DFT results

rev-vdW-DF2//r²SCAN+rVV10 gives an inhibitor layer of pentanenitrile (bound by BuCN → C5H8N* + ½ H2) on bare Cu(111) (1.48 nm² cell) (remark: r2SCAN+rVV10 missed its lab check on layers' densities and losses; this layer may not form) a reaction energy per molecule for raising the grafting density from 0 to 0.7 nm⁻² of 0.28 eV, a reaction energy per molecule for raising the grafting density from 0.7 to 1.3 nm⁻² of 0.18 eV, a reaction energy per molecule for raising the grafting density from 1.3 to 2 nm⁻² of -0.06 eV, a reaction energy per molecule for raising the grafting density from 2 to 2.7 nm⁻² of 0.12 eV, a reaction energy per molecule for raising the grafting density from 2.7 to 3.4 nm⁻² of -0.01 eV and a reaction energy per molecule for raising the grafting density from 3.4 to 4 nm⁻² of 0.57 eV.